Simulation summary

Within r2SCAN+SOC, MoRuCu (I4mm) is found to have a formation enthalpy of 0.2 eV per atom.
Within vdW-DF2, Rb₂LaBiTe₄ (P2/m) is found to have a conduction-band effective mass of 0.22 m0.
Within GGA-PBEsol, SrMgS₂O₈ (R3̄) (remark: without LO-TO splitting) is found to have an ω_max(Γ) of 1152 cm-1.
inverse spinel Mg₂SnO₄ (Imma) was studied in r²SCAN, where its atomic volume equals 12 Å³/atom.
Within AM05+SOC, ordered TiGa₀.₅Al₀.₅ (Fm3̄m) (fixed Sc₂GaAl cell) is found to have a density of states within about 0.2 eV of the Fermi energy of 1.536 states/eV per atom, a maximum spin magnetic moment on a single atom of 0.278 Bohr magnetons and a magnitude of the largest atomic orbital magnetic moment of 0.013 Bohr magnetons.
TiRhPtIn (I4̄m2) was studied in r²SCAN, where its ρ(300 K) equals 23 μΩ-cm.
Ba₃In₂Zn (P4/mmm) was studied in optB86b-vdW (remark: doubtful), where its density of states within about 0.2 eV of the Fermi energy equals 0.874 states/eV per atom.
NaBHfO₄ (I4̄) was studied in HSE, where its atomic volume equals 14 Å³/atom.